Computed values

ωB97X-D3(BJ) predicts that gaseous TaCl4(OH) (name: tetrachloro(hydroxo)tantalum) has a stockholder (Hirshfeld) charge on Ta of 0.68 e, a minimum Hirshfeld charge on a single Cl atom of -0.20 e, a maximum Hirshfeld partial charge among the Cl atoms of -0.12 e and a Hirshfeld charge of the hydroxo ligand of -0.09 e.